At the r²SCAN level, the (110) facet of tetragonal Au4RhSc5 (P4/mmm, no. 123) (film 4.7 angstroms in thickness) shows a workfunction of 3.65 eV.